With PET-OMat-S (machine-learned potential), we obtain for the Sn_Ge defect (site 1 of 2) in Ge2IrPd3Si2 [Pm] (1 in 8) a substitution energy of 0.32 eV.

Calculations on the Ti_Hf defect (site 2 of 3) in C5Hf6 [R-3m] (1 in 18) with hybrid DFT (HSE06) (remark: doubtful: it includes the strain energy of another functional's geometry) yield a substitution energy of -0.03 eV.

With r²SCAN-L, we obtain for the Al_Ru defect in orthorhombic B2Ru (1 in 8) a substitution energy of 1.54 eV.

Calculations on the Au_Zn defect in Ag3La4Zn [P4/mmm] (1 in 4) with hybrid DFT (HSE06) yield a substitution energy of -0.76 eV.